Calculated properties

amorphous multicomponent oxide with In, Ga and Zn cations in a mole ratio of 5:1:6, O atom (bonded to 1 In and 2 Zn at 1.91 to 2.12 Å), pristine, quenched model 6 by LAK on r²SCAN geometries (remark: such values missed their lab check; a learned potential made the glass) -> nuclear quadrupole coupling constant C_Q of ¹⁷O 3.21 MHz
amorphous InGaZnO4 (cooled at 3 K/ps), O atom (bonded to 4 In at 2.10 to 2.27 Å), defect-free, quenched sample 6 by r²SCAN with semicore states (remark: such values missed their lab check; a learned potential made the glass) -> nuclear quadrupole coupling constant C_Q of ¹⁷O 0.94 MHz
amorphous In-Ga-Zn oxide (In:Ga:Zn = 1:2:1), O atom (bonded to 2 In, 1 Ga and 1 Zn; 2.96 Å from the defect) at an O vacancy with one H 3.9 Å away (charge -1; as H on metal; the missing O was bonded to 1 In and 2 Ga; the metals nearest to the vacant site are In at 1.4 Å, Ga at 1.7 Å, Zn at 2.2 Å, Ga at 2.8 Å and Zn at 3.6 Å) by LAK on r²SCAN geometries (remark: such values missed their lab check; a learned potential made the glass; metals trap two of the electrons, and in HSE06 such forms are almost never as stable as charge +1; the sign means little, as η is near 1) -> nuclear quadrupole coupling constant C_Q of ¹⁷O -2.38 MHz
a-GaZnO (Ga:Zn = 1:2), O atom (bonded to 2 Ga and 1 Zn at 1.83 to 2.11 Å), pristine, quenched model 5 by LAK on r²SCAN geometries (remark: such values missed their lab check; a learned potential made the glass) -> nuclear quadrupole coupling constant C_Q of ¹⁷O 4.29 MHz
amorphous In-Ga-Zn oxide (In:Ga:Zn = 5:1:3), O atom (neighbours Ga at 1.86 Å (which has 4 O), In at 2.11 Å (5 O), In at 2.29 Å (5 O), In at 2.53 Å (6 O); 2.48 Å from the defect) at interstitial H (charge -1; as H on metal; nearest metals Zn at 1.7 Å, In at 1.9 Å, Zn at 2.5 Å, Ga at 2.9 Å and In at 3.2 Å) by r²SCAN (remark: such values missed their lab check; a learned potential made the glass; usually not the lowest form at this charge) -> nuclear quadrupole coupling constant C_Q of ¹⁷O 4.12 MHz, EFG asymmetry parameter η 0.77
amorphous Ga-Zn oxide (Ga:Zn = 5:1), O atom (neighbours Ga at 1.85 Å (which has 4 O), Ga at 1.88 Å (4 O), Ga at 1.93 Å (4 O); 2.43 Å from the defect) at an O vacancy (charge +2; the missing O was bonded to 3 Ga; nearest metals Ga at 2.0 Å, Ga at 2.1 Å, Ga at 2.7 Å, Ga at 2.7 Å and Zn at 3.2 Å) by HSE06 on r²SCAN geometries (remark: such values missed their lab check; a learned potential made the glass) -> nuclear quadrupole coupling constant C_Q of ¹⁷O 7.16 MHz, EFG asymmetry parameter η 0.45
amorphous multicomponent oxide with In, Ga and Zn cations in a mole ratio of 3:1:1, O atom (bonded to 2 In and 1 Zn; 3.13 Å from the defect) at interstitial H (charge -1; as H on metal; nearest metals In at 1.9 Å, In at 1.9 Å, Ga at 3.2 Å, Ga at 3.3 Å and Ga at 3.3 Å) by LAK on r²SCAN geometries (remark: such values missed their lab check; a learned potential made the glass; usually not the lowest form at this charge) -> nuclear quadrupole coupling constant C_Q of ¹⁷O 4.49 MHz
amorphous multicomponent oxide with In, Ga and Zn cations in a mole ratio of 2:3:1, O atom (bonded to 2 Ga; 2.79 Å from the defect) at an O vacancy holding one H (charge -1; as H on metal; the missing O was bonded to 2 In, 1 Ga and 1 Zn; nearest metals In at 2.1 Å, Zn at 2.1 Å, Ga at 2.3 Å, In at 2.9 Å and Ga at 3.4 Å) by r²SCAN (remark: such values missed their lab check; a learned potential made the glass; it may ionize in a larger cell; metals trap two of the electrons, and in HSE06 such forms are almost never as stable as charge +1) -> nuclear quadrupole coupling constant C_Q of ¹⁷O -4.78 MHz, EFG asymmetry parameter η 0.87
a-InGaO (In:Ga = 1:5), O atom (bonded to 2 Ga at 1.82 Å), pristine, quenched model 4 by LAK on r²SCAN geometries (remark: such values missed their lab check; a learned potential made the glass) -> nuclear quadrupole coupling constant C_Q of ¹⁷O -5.96 MHz
amorphous In-Ga-Zn oxide (In:Ga:Zn = 1:4:1), O atom (bonded to 2 In, 1 Ga and 1 Zn; 3.00 Å from the defect) at an O vacancy holding one H (charge +1; as H on metal; the missing O was bonded to 1 In, 2 Ga and 1 Zn; nearest metals Ga at 1.8 Å, In at 2.3 Å, Ga at 2.8 Å, Zn at 2.9 Å and Zn at 3.2 Å) by r²SCAN (remark: such values missed their lab check; a learned potential made the glass) -> nuclear quadrupole coupling constant C_Q of ¹⁷O 1.28 MHz, EFG asymmetry parameter η 0.54
amorphous In-Zn oxide (In:Zn = 2:1), O atom (bonded to 4 In; 3.05 Å from the defect) at an O vacancy holding two H (charge 0; as two H on metals; the missing O was bonded to 3 In and 1 Zn; nearest metals In at 2.0 Å, In at 2.1 Å, In at 2.4 Å, Zn at 2.7 Å and In at 3.3 Å) by r²SCAN (remark: such values missed their lab check; a learned potential made the glass) -> nuclear quadrupole coupling constant C_Q of ¹⁷O 2.63 MHz, EFG asymmetry parameter η 0.54
amorphous In-Ga-Zn oxide (In:Ga:Zn = 3:2:1), O atom (bonded to 3 Ga and 1 Zn at 1.89 to 2.35 Å), defect-free, quenched sample 4 by r²SCAN with semicore states (remark: such values missed their lab check; a learned potential made the glass) -> nuclear quadrupole coupling constant C_Q of ¹⁷O 4.30 MHz
a-InZnO (In:Zn = 1:2), O atom (bonded to 2 In and 2 Zn; 3.64 Å from the defect) at interstitial H (charge -1; as a hydroxyl; nearest metals Zn at 2.3 Å, Zn at 2.4 Å, In at 2.8 Å, Zn at 3.0 Å and In at 3.0 Å) by HSE06 on r²SCAN geometries (remark: such values missed their lab check; a learned potential made the glass; it may ionize in a larger cell; metals trap two of the electrons, and in HSE06 such forms are almost never as stable as charge +1; the sign means little, as η is near 1) -> nuclear quadrupole coupling constant C_Q of ¹⁷O -1.90 MHz
a-GaZnO (Ga:Zn = 2:1), O atom (bonded to 3 Ga at 1.86 to 1.88 Å) (the 3rd highest in coupling of 3 such), pristine, quenched model 8 by r²SCAN with semicore states (remark: such values missed their lab check; a learned potential made the glass) -> nuclear quadrupole coupling constant C_Q of ¹⁷O 5.27 MHz
amorphous In-Ga oxide (In:Ga = 1:2), O atom (bonded to 1 In and 2 Ga; 2.88 Å from the defect) at interstitial H (charge -1; as H on metal; nearest metals Ga at 1.8 Å, In at 2.1 Å, In at 2.4 Å, In at 3.3 Å and Ga at 3.5 Å) by r²SCAN (remark: such values missed their lab check; a learned potential made the glass; usually not the lowest form at this charge; includes a lasting rearrangement of the glass) -> nuclear quadrupole coupling constant C_Q of ¹⁷O 3.67 MHz, EFG asymmetry parameter η 0.89
amorphous multicomponent oxide with In, Ga and Zn cations in a mole ratio of 2:1:2, O atom (bonded to 3 In; 3.72 Å from the defect) at an O vacancy (charge +2; the missing O was bonded to 2 In and 1 Zn; nearest metals In at 1.7 Å, In at 2.4 Å, Zn at 2.8 Å, Ga at 3.1 Å and Zn at 3.5 Å) by HSE06 on r²SCAN geometries (remark: such values missed their lab check; a learned potential made the glass) -> nuclear quadrupole coupling constant C_Q of ¹⁷O 3.11 MHz
a-GaZnO (Ga:Zn = 1:1), O atom (bonded to 2 Ga and 1 Zn; 3.12 Å from the defect) at an O vacancy holding two H (charge 0; as two H on metals; the missing O was bonded to 2 Ga and 1 Zn; nearest metals Ga at 1.7 Å, Ga at 2.0 Å, Zn at 2.4 Å, Zn at 3.0 Å and Zn at 3.3 Å) by r²SCAN (remark: such values missed their lab check; a learned potential made the glass) -> nuclear quadrupole coupling constant C_Q of ¹⁷O 5.29 MHz, EFG asymmetry parameter η 0.74
amorphous Ga-Zn oxide (Ga:Zn = 1:5), O atom (bonded to 4 Zn; 2.38 Å from the defect) at an O vacancy (charge +2; the missing O was bonded to 1 Ga and 3 Zn; nearest metals Zn at 1.8 Å, Zn at 2.1 Å, Zn at 2.3 Å, Ga at 2.5 Å and Zn at 3.2 Å) by HSE06 on r²SCAN geometries (remark: such values missed their lab check; a learned potential made the glass) -> nuclear quadrupole coupling constant C_Q of ¹⁷O -1.59 MHz
amorphous In-Ga oxide (In:Ga = 2:1), O atom (bonded to 3 In and 1 Ga at 1.85 to 2.39 Å), defect-free, quenched sample 7 by r²SCAN with semicore states (remark: such values missed their lab check; a learned potential made the glass) -> nuclear quadrupole coupling constant C_Q of ¹⁷O 2.38 MHz
a-Ga<sub>2</sub>O<sub>3</sub>, O atom (bonded to 4 Ga; 3.72 Å from the defect) at interstitial H (charge +1; as a hydroxyl; nearest metals Ga at 2.5 Å, Ga at 2.5 Å, Ga at 2.6 Å, Ga at 2.8 Å and Ga at 2.8 Å) by r²SCAN (remark: such values missed their lab check; a learned potential made the glass) -> nuclear quadrupole coupling constant C_Q of ¹⁷O -3.30 MHz, EFG asymmetry parameter η 0.58
a-InZnO (In:Zn = 1:3), O atom (bonded to 1 In and 3 Zn; 2.73 Å from the defect) at an O vacancy holding one H (charge -1; as H on metal; the missing O was bonded to 1 In and 3 Zn; nearest metals Zn at 1.9 Å, Zn at 2.0 Å, Zn at 2.1 Å, In at 2.2 Å and Zn at 3.1 Å) by HSE06 on r²SCAN geometries (remark: such values missed their lab check; a learned potential made the glass; it may ionize in a larger cell; metals trap two of the electrons, and in HSE06 such forms are almost never as stable as charge +1) -> nuclear quadrupole coupling constant C_Q of ¹⁷O -2.24 MHz
a-InZnO (In:Zn = 5:1), O atom (bonded to 2 In and 1 Zn; 3.46 Å from the defect) at an O vacancy (charge +2; the missing O was bonded to 4 In; nearest metals In at 2.3 Å, In at 2.7 Å, In at 2.7 Å, In at 2.8 Å and In at 3.4 Å) by r²SCAN (remark: such values missed their lab check; a learned potential made the glass) -> nuclear quadrupole coupling constant C_Q of ¹⁷O 4.49 MHz, EFG asymmetry parameter η 0.26
a-InZnO (In:Zn = 1:5), O atom (bonded to 4 Zn; 2.92 Å from the defect) at an O vacancy holding one H (charge -1; as H on metal; the missing O was bonded to 1 In and 3 Zn; nearest metals Zn at 1.8 Å, Zn at 2.0 Å, Zn at 2.2 Å, In at 2.7 Å and Zn at 3.0 Å) by LAK on r²SCAN geometries (remark: such values missed their lab check; a learned potential made the glass; it may ionize in a larger cell; metals trap two of the electrons, and in HSE06 such forms are almost never as stable as charge +1; includes a lasting rearrangement of the glass) -> nuclear quadrupole coupling constant C_Q of ¹⁷O 2.61 MHz
amorphous In-Ga oxide (In:Ga = 1:1), O atom (bonded to 3 Ga; 3.30 Å from the defect) at an O vacancy (charge +2; the missing O was bonded to 3 Ga; nearest metals Ga at 2.0 Å, Ga at 2.2 Å, Ga at 2.3 Å, Ga at 3.2 Å and In at 3.5 Å) by LAK on r²SCAN geometries (remark: such values missed their lab check; a learned potential made the glass) -> nuclear quadrupole coupling constant C_Q of ¹⁷O 6.25 MHz